Computed values

1. silyl rubidium (RbSiH3) (R3m): DFT (r2SCAN) strongest Raman line between 1500 and 3000 cm⁻¹ 1975 cm⁻¹, scattering efficiency of the strongest Raman line between 1500 and 3000 cm⁻¹ 299.0 10⁻⁹ per cm and steradian, scattering efficiency of all the Raman lines between 1500 and 3000 cm⁻¹, longitudinal ones aside 468.2 10⁻⁹ per cm and steradian, share of the strongest Raman line between 1500 and 3000 cm⁻¹ in the spectrum's area 34 %